DFT results

formula & space group & case & functional & remark & result \\
\hline
CuIr$_7$ & Fm$\bar{3}$m & on the lattice of Pt7Cu & HSE12+SOC & doubtful & density of states within about 0.2 eV of the Fermi level 0.697 states/eV per atom \\
AlV$_2$ & Cmcm & +2% biaxial strain in the (010) plane & GAM & - & density of states within about 0.2 eV of the Fermi level 1.037 states/eV per atom; energy relative to the unstrained cell 5.449 meV/atom; mean in-plane stress, positive in tension 3.161 GPa \\